First-principles data

We ran HSE06 on a regular Si-N bond close to the interface between nitrided SiO2 and polar-face 4H-SiC (0.3 Å into the amorphous SiO2 from interface 1, the Si face, (0001), of 4H-SiC against nitrided SiO2, total charge 0, reaction: Si-N + HF → Si-F + H-N) (remark: one path at one site in one model; an end point may not be fully relaxed; more than one step, with one saddle converged; not checked against measurements) and found that its transition-state energy relative to the isolated neutral site and gas-phase HF is 1.94 eV.